Crystal & Space group & Functional & Result \\
\hline
KMnP2Se7 & P1 & r2SCAN+rVV10 & nearest neighbours (P–Se) 2.17 Å; nearest neighbours (Mn–Se) 2.50 Å; nearest neighbours (K–Se) 3.43 Å \\
Pd6Si5 & P21/m & r2SCAN & nearest neighbours (Pd–Si) 2.34 Å \\
Y-Cu-Al compound YCu2Al9 & I4_1/amd & r2SCAN & nearest neighbours (Cu–Al) 2.56 Å; nearest neighbours (Y–Al) 3.29 Å \\
Mg-Pd-Bi compound MgPd6Bi & P4/mmm & r2SCAN & nearest neighbours (Pd–Pd) 2.76 Å; nearest neighbours (Mg–Pd) 2.81 Å; nearest neighbours (Pd–Bi) 2.83 Å \\
Y-Ru-Ga compound Y3Ru2Ga3 & Cmcm & r2SCAN & nearest neighbours (Ru–Ga) 2.50 Å; nearest neighbours (Y–Ga) 2.95 Å; nearest neighbours (Y–Ru) 2.98 Å \\
C10H13N5O4 & P2_1 & r2SCAN+rVV10 & nearest neighbours (H–O) 0.99 Å; nearest neighbours (H–N) 1.04 Å; nearest neighbours (C–H) 1.08 Å; nearest neighbours (C–O) 1.22 Å; nearest neighbours (N–N) 1.31 Å; nearest neighbours (C–C) 1.35 Å \\
Mo2(PO4)3 & P1 & r2SCAN+U & nearest neighbours (P–O) 1.50 Å; nearest neighbours (Mo–O) 1.88 Å \\
Zr-Cu-Zn-Sn compound ZrCuZnSn & Pmmm & r2SCAN & nearest neighbours (Cu–Sn) 2.91 Å; nearest neighbours (Zr–Zn) 2.91 Å \\
Na-Au-Ga compound Na2AuGa3 & Cm & r2SCAN & nearest neighbours (Ga–Ga) 2.58 Å; nearest neighbours (Au–Ga) 2.60 Å; nearest neighbours (Na–Au) 3.05 Å; nearest neighbours (Na–Ga) 3.07 Å \\
ordered Ta0.5Nb0.5W & P4/mmm & r2SCAN & nearest neighbours (Nb–W) 2.79 Å; nearest neighbours (Ta–W) 2.80 Å \\
Nb-V-Mo compound NbV6Mo & Amm2 & r2SCAN & nearest neighbours (V–Mo) 2.59 Å; nearest neighbours (V–V) 2.59 Å; nearest neighbours (Nb–V) 2.60 Å \\
La-Cu-In compound La8CuIn2 & C2/m & r2SCAN & nearest neighbours (La–Cu) 2.96 Å; nearest neighbours (La–La) 3.12 Å; nearest neighbours (La–In) 3.35 Å \\
La2PdSn8 & P4/mmm & r2SCAN & nearest neighbours (Pd–Sn) 2.85 Å; nearest neighbours (Sn–Sn) 3.06 Å; nearest neighbours (La–Sn) 3.35 Å \\
VOF2 & Cc & r2SCAN+U & nearest neighbours (V–O) 1.61 Å; nearest neighbours (V–F) 1.89 Å \\
LaSF & Pnma & r2SCAN & nearest neighbours (La–F) 2.44 Å; nearest neighbours (La–S) 2.87 Å \\
iron antimonide Fe5Sb2 & Ibam & r2SCAN & nearest neighbours (Fe–Fe) 2.45 Å; nearest neighbours (Fe–Sb) 2.63 Å \\
Y-Mg-Bi compound YMgBi2 & P4/nmm & r2SCAN+rVV10 & nearest neighbours (Mg–Bi) 3.02 Å; nearest neighbours (Bi–Bi) 3.18 Å; nearest neighbours (Y–Bi) 3.28 Å \\
Sr2YRh9 & R-3m & r2SCAN & nearest neighbours (Rh–Rh) 2.57 Å; nearest neighbours (Y–Rh) 3.06 Å; nearest neighbours (Sr–Rh) 3.12 Å \\
rubidium protactinium plutonium selenide Rb2PaPu2Se6 & C2/m & r2SCAN+rVV10 & nearest neighbours (Pa–Se) 2.87 Å; nearest neighbours (Pu–Se) 2.93 Å; nearest neighbours (Rb–Se) 3.45 Å \\
RbCo(SO4)2 & C2/m & r2SCAN+U & nearest neighbours (S–O) 1.45 Å; nearest neighbours (Co–O) 1.97 Å; nearest neighbours (Rb–O) 2.97 Å \\
Ti-Ni-Rh-Au compound TiNiRhAu & Pmmm & r2SCAN & nearest neighbours (Ni–Au) 2.62 Å; nearest neighbours (Ti–Rh) 2.62 Å \\
YPdTeO6 & P-31c & r2SCAN & nearest neighbours (Te–O) 1.93 Å; nearest neighbours (Pd–O) 2.10 Å; nearest neighbours (Y–O) 2.29 Å \\
cesium calcium protactinium sulfide Cs2CaPaS4 & P2/m & r2SCAN+rVV10 & nearest neighbours (Pa–S) 2.71 Å; nearest neighbours (Ca–S) 2.86 Å; nearest neighbours (Cs–S) 3.43 Å \\
La-Mg-Al compound La3Mg2Al7 & R-3m & r2SCAN & nearest neighbours (Al–Al) 2.81 Å; nearest neighbours (Mg–Al) 2.85 Å; nearest neighbours (La–Al) 3.27 Å; nearest neighbours (La–Mg) 3.33 Å \\
C7H3FIN & P-1 & r2SCAN+rVV10 & nearest neighbours (C–H) 1.08 Å; nearest neighbours (C–N) 1.16 Å; nearest neighbours (C–F) 1.34 Å; nearest neighbours (C–C) 1.38 Å; nearest neighbours (C–I) 2.09 Å \\
K4V(CN)6 & P2_1/c & r2SCAN & nearest neighbours (C–N) 1.17 Å; nearest neighbours (V–C) 2.12 Å; nearest neighbours (K–N) 2.77 Å \\
sodium strontium ruthenium oxide NaSrRu2O8 & I-4 & r2SCAN & nearest neighbours (Ru–O) 1.75 Å; nearest neighbours (Na–O) 2.56 Å; nearest neighbours (Sr–O) 2.57 Å \\
actinium copper chloride AcCuCl4 & I4_1/a & r2SCAN+rVV10 & nearest neighbours (Cu–Cl) 2.31 Å; nearest neighbours (Ac–Cl) 2.96 Å \\
yttrium copper silicide Y2Cu3Si & Pmm2 & r2SCAN & nearest neighbours (Cu–Si) 2.35 Å; nearest neighbours (Cu–Cu) 2.44 Å; nearest neighbours (Y–Cu) 2.98 Å \\
Yb-Pt compound YbPt & Pnma & r2SCAN & nearest neighbours (Pt–Pt) 2.81 Å; nearest neighbours (Yb–Pt) 2.90 Å \\
Pd8Al2Bi & Cm & r2SCAN & nearest neighbours (Pd–Al) 2.52 Å; nearest neighbours (Pd–Bi) 2.68 Å \\
Tl2PuI4Br2 & C2/m & r2SCAN+rVV10 & nearest neighbours (Pu–Br) 2.73 Å; nearest neighbours (Pu–I) 2.99 Å; nearest neighbours (Tl–Br) 3.38 Å \\